Calculated properties

gaseous Si(CH3)3(SiCl(OSiH3)2) was studied in ωB97X-D3(BJ), where its dipole moment equals 1.61 D.